| Formula | Symmetry | System | Theory | Tension-positive in-plane direct stress along [001] at the highest stress reached [GPa] | in-plane normal stress perpendicular to [001] at maximum stress (tension positive) [GPa] | Shortest interatomic distance d(Si–C) at the highest stress for pairs that were neighbours before straining [Å] | Longest Si-C distance at maximum stress among pairs that are neighbours in the undeformed lattice [Å] |
|---|---|---|---|---|---|---|---|
| SiC | F-43m | in uniaxial strain normal to (110), lateral lattice held | r²SCAN | 15.7 | 0.10 | 1.87 | 2.25 |